First-principles data

GGA-PBEsol run on BeZnSn2P2As2 (P1) finished: calculated energy gap = 0.7 eV
HSE06+D3(BJ) run on InHSe (P-1) finished: calculated energy gap = 2.3 eV
HISS run on strontium zinc gallium germanide SrZn2GaGe (Imm2) finished: calculated energy gap = 0.0 eV
N12 run on lithium lutetium arsenide Li3LuAs2 (C2/m) finished: calculated energy gap = 0.0 eV
DD-r²SCANH run on Rb3AsSe4 (I-43m) finished: calculated energy gap = 3.3 eV
HSE run on rubidium lithium iridium bromide Rb2LiIrBr6 (P-3m1), (11-20) biaxial strain, ε = -1.2% finished: calculated energy gap = 3.1 eV
AM05 run on barium calcium beryllium antimonide BaCaBeSb2 (Cmc21), at 2 gigapascals finished: calculated energy gap = 0.0 eV
DD-RSH-CAM run on Al5BN6 (P31m) finished: calculated energy gap = 6.7 eV